orthorhombic HgZn2SSe2 (Imm2) by Stillinger-Weber (force field) => mean atomic volume 23.5 Å³/atom
rhombohedral AgHg2Ga (R3m) by r2SCAN+SOC => N(E) within ~0.2 eV of EF 0.304 states/eV per atom, mean magnitude of the group velocity on the Fermi surface 9.090 10⁵ m/s
orthorhombic La2ZnSi (Pmc21) by r2SCAN => formation energy -0.57 eV per atom
cubic K2HfRuO6 (Fm-3m) by LDA => net magnetization 0.00 μB per atom
hexagonal PdIn (P63/mmc) by r2SCAN (remark: without LO-TO splitting) => highest phonon wavenumber at q = 0 (without LO–TO splitting) 186 cm-1
RuCu2 (I4/mmm) by r2SCAN => bulk resistivity × MFP, basal plane 4.909 10⁻¹⁶ Ω m², c-axis resistivity–mean free path product 17.24 10⁻¹⁶ Ω m²
rhombohedral ordered Mg0.2Cd0.8S0.2Se0.8 (R3m) by HSE06 => formation energy -0.90 eV per atom
trigonal AlSnTe3 (P-31m) by rVV10 => second-order elastic constant C33 31.38 GPa, second-order elastic constant C44 1.32 GPa, Poisson's ratio (Hill) 0.366